Calculated properties

Within r2SCAN with HSE06 band edges, a Ga atom occupying a Zr lattice site in monoclinic zirconium(IV) oxide [No. 14] (remark: further charges may be stable) is found to have a transition level above valence band (+1/-1) of 1.01 eV and a transition level below conduction band (+1/-1) of 4.20 eV. A Pr atom occupying a Ca lattice site in CaTiSiO5 (calcium titanosilicate) [No. 15] (in the growth environment that most promotes this defect) was studied in r2SCAN with HSE06 band edges (remark: further charges may be stable), where its formation energy with Fermi level in mid gap equals -1.83 eV. Within DFT-HSE06, a P–O defect pair (P(Si)–O(i)) in 4H-carborundum is found to have a binding energy (positive if they attract) (Fermi level at the valence band's top) of -0.11 eV, a binding energy (positive if they attract) (Fermi level at mid-gap) of 0.26 eV, a binding energy (positive if they attract) (Fermi level at the conduction band's bottom) of 0.71 eV and a binding energy (positive if they attract) (between neutral defects) of 0.47 eV. Within r2SCAN with HSE06 band edges, a N atom occupying an O lattice site in MgSeO3 (magnesium selenite) [No. 62] (Wyckoff 4c, x = 0.07, y = 0.25, z = 0.82) is found to have a unpaired electrons (charge +1) of 0.00, a unpaired electrons (charge 0) of 1 and a unpaired electrons (charge -1) of 0.00. Within r2SCAN with HSE06 band edges, the Si self-interstitial in ordered Ge0.5Si0.5O2 [No. 152] is found to have a unpaired electrons (charge +4) of 0.00, a unpaired electrons (charge +3) of 1, a unpaired electrons (charge +2) of 0.00 and a unpaired electrons (charge +1) of 1. Within r2SCAN+rVV10 with HSE06 band edges, an O atom occupying a N lattice site in PbC12N4H10Br2 [No. 2] (2i site at (0.49, 0.56, 0.47), in equilibrium with the host's decomposition products) (remark: further charges may be stable) is found to have a formation energy with Fermi level in mid gap of 1.93 eV. Within DFT-r2SCAN, Ba2Pd2Ga3(100) surface [No. 12] (terminated by Ga over Ba) is found to have an outer atoms move out from slab middle (Ga) of -0.14 Å. Within r2SCAN+rVV10, InGeTe2(10-11) surface [No. 166] (terminated by half a plane of Ge over Te) is found to have a surface energy of 0.43 J/m². Within DFT-HSE06, PdCrSbO6(100) surface [No. 102] (terminated by 3 O over PdCrSb, from the bulk band edges) is found to have an ionization potential of 8.29 eV. A vacancy on the N sublattice in ordered ZnGe0.5Si0.5N2 [No. 82] was studied in r2SCAN with HSE06 band edges, where its transition level above valence band (+3/+2) equals 0.59 eV, its transition level below conduction band (+3/+2) equals 3.41 eV, its transition level above valence band (+2/+1) equals 0.62 eV, its transition level below conduction band (+2/+1) equals 3.38 eV, its transition level above valence band (+1/0) equals 3.13 eV and its transition level below conduction band (+1/0) equals 0.87 eV. N on O's site in CaBr2·6H2O [P321] (site 3e at 0.3 0 0) was studied in r2SCAN+rVV10 with HSE06 band edges, where its transition level above valence band (+1/0) equals 1.34 eV, its transition level below conduction band (+1/0) equals 4.03 eV, its transition level above valence band (0/-1) equals 1.57 eV and its transition level below conduction band (0/-1) equals 3.80 eV. Within DFT-r2SCAN, the (01-15) surface of Sr3V2O8 [R-3m] (ending in O over 2 O) is found to have a surface energy of 0.67 J/m². A Li atom occupying a Cd lattice site in ordered Mg0.5Cd0.5GeAs2 [No. 82] was studied in r2SCAN+rVV10 with HSE06 band edges, where its transition level above valence band (0/-1) equals 0.02 eV and its transition level below conduction band (0/-1) equals 1.09 eV. Within DFT-r2SCAN, the (101) surface of Pd2Be [I4/mmm] (ending in half a plane of Be over Pd) is found to have an outer atoms move out from slab middle (Be) of -0.38 Å. Au(i) migration in SnO2 (tin(IV) oxide) [No. 136] (rutile, q = +1) was studied in DFT-r2SCAN, where its migration barrier (along [0 0 1]) equals 0.18 eV and its upper bound on the migration barrier (in all three dimensions) equals 0.87 eV. Within DFT-HSE06, Zn3Se2S(010) surface [No. 9] (terminated by Zn2SeS over Zn2Se2, from the bulk band edges) is found to have an electron affinity of 3.65 eV. A N atom occupying an O lattice site in Al4CO4 (aluminium tetraoxycarbide) [No. 36] (4a site (0, 0.2, 0.84), most favorable growth conditions for the defect) was studied in r2SCAN with HSE06 band edges, where its formation energy with Fermi level in mid gap equals 2.31 eV. A vacancy on the O sublattice in Ge(SeO3)2 [No. 205] was studied in DFT-HSE06, where its transition level above valence band (+2/+1) equals 1.34 eV, its transition level below conduction band (+2/+1) equals 3.75 eV, its transition level above valence band (+1/0) equals 2.56 eV, its transition level below conduction band (+1/0) equals 2.53 eV, its transition level above valence band (0/-1) equals 4.74 eV and its transition level below conduction band (0/-1) equals 0.35 eV. A N atom occupying a C lattice site in ScAl3C3 [No. 194] (Wyckoff 2d, x = 1/3, y = 2/3, z = 0.75) was studied in r2SCAN with HSE06 band edges (remark: further charges may be stable), where its transition level above valence band (+1/0) equals 0.74 eV and its transition level below conduction band (+1/0) equals 0.00 eV. A Li atom occupying a Ca lattice site in BaCa2MgSi2O8 [No. 147] was studied in r2SCAN with HSE06 band edges (remark: further charges may be stable), where its zero phonon line (electron capture at charge 0) equals 5.48 eV, its relaxation energy (electron capture at charge 0) equals 1.46 eV, its mean phonon energy (electron capture at charge 0) equals 63 meV, its lower bound on the Huang Rhys factor (electron capture at charge 0) equals 23.1, its classical barrier to nonradiative capture (electron capture at charge 0) equals 2.75 eV and its emission peak if radiative (electron capture at charge 0) equals 4.02 eV. A neutral vacancy on the O sublattice in η-Ti4Cu2O (in the oxygen-rich limit) was studied in DFT-r2SCAN, where its unrelaxed formation energy equals 6.38 eV and its change of net moment equals 1.5 μB. A Ti–Y defect pair (Ti(Hf)–Y(Hf)) in o-hafnium(IV) oxide [No. 29] was studied in DFT-HSE06, where its net spin moment (charge 0) equals 1 μB, its net spin moment (charge -1) equals 0 μB, its net spin moment (charge -2) equals 1 μB and its net spin moment (charge -3) equals 2 μB. A vacancy on the O sublattice in YBiO3 [No. 62] (Wyckoff 8d, x = 0.18, y = 0.57, z = 0.66) was studied in r2SCAN with HSE06 band edges (remark: further charges may be stable), where its zero phonon line (electron capture at charge +1) equals 2.02 eV, its relaxation energy (electron capture at charge +1) equals 0.68 eV, its mean phonon energy (electron capture at charge +1) equals 43 meV, its lower bound on the Huang Rhys factor (electron capture at charge +1) equals 15.8, its classical barrier to nonradiative capture (electron capture at charge +1) equals 0.65 eV and its emission peak if radiative (electron capture at charge +1) equals 1.33 eV. A vacancy on the O sublattice in diboron trioxide-II (on the 4a site, fractional coordinates 0, 0.25, 0.93) was studied in DFT-HSE06 (remark: further charges may be stable), where its transition level above valence band (+2/0) equals 3.68 eV, its transition level below conduction band (+2/0) equals 6.96 eV, its transition level above valence band (0/-1) equals 7.08 eV, its transition level below conduction band (0/-1) equals 3.55 eV, its transition level above valence band (-1/-2) equals 7.31 eV and its transition level below conduction band (-1/-2) equals 3.33 eV.